AuSbO2 (P63/mmc) by DFT-r2SCAN → electronic DOS in a window of about ±0.2 eV centered on the Fermi energy 0.067 states/eV per atom
LiHg2GaTe4 (I-4) by DFT-HSE06 → computed lowest direct band-gap energy E_dir 1.212 eV
Cd2PbSe4Zn (Pm), Pm order with 62% unlike pairs by DFT-HSE06 → length of lattice vector a 7.439 Å, b 4.264 Å, lattice parameter c 7.361 Å, volumetric mass density 5.822 g/cm³, nearest-neighbor distance averaged over all atoms 2.595 Å
AgSb2Br12 (P-1) by HSE06+D3(BJ) → atomic volume 29.6 Å3/atom